Calculated properties

DFT-r2SCAN run on AlAuHf in P6_3/mmc, No. 194 finished: volume = 17.8 Å³ per atom